DFT results

* gas-phase protolysis Ir(C2H4)2Cp + HCOOH → Ir(C2H4)2(HCOO) + CpH: r²SCAN-D4//ωB97X-D3(BJ) (remark: the same calculation in ωB97M-V missed its lab check on activation energies; the saddle lies below the separated products) H(TS) − H(separated reactants) at 298 K on the singlet (S = 0) surface 73.9 kJ/mol
* wurtzite AlN with Lu on 33.3% of the cation sites, (0001) film at +1% biaxial strain, one quasi-random Al32Lu16N48 cell, uniform polarization reversal through the layered hexagonal structure: r²SCAN+rVV10 (remark: this method missed its lab check; real films switch at far lower fields) ideal coercive field from the steepest point of the switching energy profile, forward 23.8 MV/cm, backward-switching intrinsic E<sub>c</sub>, from the steepest gradient of the energy–polarization path 23.8 MV/cm